First-principles data

SrB6 (strontium hexaboride) [Pm-3m, cubic], (110) face, film 14.8 angstroms in thickness by PBE+D3(BJ) -> work function 4.77 eV; vs observed: SrB6 (Pm-3m): work function = 2.7 eV
MoGeSi [I4mm, tetragonal], (110) face, film 4.6 angstroms in thickness by rev-vdW-DF2 -> work function 4.53 eV
Pt4Pd [C2/m, monoclinic], (100) face, film 4.0 angstroms in thickness by PW91 -> work function 5.56 eV
TaN (tantalum nitride), slab cut parallel to the (11-20) plane, approx. thickness 7 Å, W instead of the outermost Ta by HSEsol (remark: doubtful: this k-mesh is coarse for a metal) -> work function 5.02 eV
YCBr, sheet by PBE+SOC -> work function 4.55 eV
Sr2AgO4 [I4/mmm, tetragonal], (001) face, film 6.2 angstroms in thickness by DFT-LDA -> work function 4.44 eV
IrNi3 [R-3m], (11-20) surface, 6.5 Å film by DFT (PBE) -> work function 4.57 eV
NaAlGe [P4/nmm, tetragonal], (100) face, film 10.5 angstroms in thickness by DFT (PBEsol) -> work function 3.54 eV
1T-titanium diselenide, two-dimensional structure, 3 ML by rev-vdW-DF2 (remark: doubtful) -> work function 5.54 eV
MoFe2B4 [Immm, orthorhombic], (001) face, film 18.8 angstroms in thickness by DFT (PBEsol) -> work function 4.68 eV
GeSc2Te4, Pb-for-Sc substitution in a sheet, 1 in every 8 substituted by DFT (PBE) (remark: doubtful) -> work function 5.36 eV
ordered Ta0.5Nb0.5B [Amm2, orthorhombic], (010) face, film 8.2 angstroms in thickness by DFT-LDA -> work function 4.37 eV